Computed values

Task: estimate the DFT-r2SCAN result for AlRuMnSc (F4̄3m, no. 216).
Answer: shear modulus 83.3 GPa, Young's modulus 207 GPa, Poisson ratio 0.24, density 6.19 g/cm³, hydrostatic bulk modulus 135 GPa and universal anisotropy index 0.29

Q: What does DFT-r2SCAN give for YNi4In (Cmmm)?
A: The electrons per atom (filled shells, Y 4d) is 2.2, the band centre from the Fermi level (filled shells, Y 4d) is -2.65 eV, the electrons per atom (filled shells, Ni 3d) is 8.9, the band centre from the Fermi level (filled shells, Ni 3d) is -1.81 eV, the electrons per atom (filled shells, In 5s) is 1.2 and the band centre from the Fermi level (filled shells, In 5s) is -6.76 eV.

Task: estimate the DFT-HSE06 result for C₁₂H₁₂CaN₂O₈ (P2₁/c, no. 14).
Answer: calculated least direct gap 3.93 eV and calculated band gap with spin-orbit coupling 3.89 eV

Task: estimate the DFT-r2SCAN result for Sb₂O₂Se (I4/mmm, no. 139).
Answer: energy above hull 160 meV/atom, cohesive energy 3.53 eV/atom, density 6.94 g/cm³ and formation energy with spin-orbit coupling -0.855 eV/atom